First-principles data

Calculations on AuAlSeS (P2, No. 3) with mBEEF (remark: doubtful: it includes the strain energy of another functional's geometry) yield a mixing energy relative to AuAlS₂ and AuAlSe₂ in the P2/c structure of 10.60 meV atom⁻¹.
With rev-vdW-DF2, we obtain for Au₂Al₂SeS₃ (P1, No. 1) (remark: doubtful: it includes the strain energy of another functional's geometry) a mixing energy relative to AuAlS₂ and AuAlSe₂ in the P2/c structure of 7.746 meV atom⁻¹.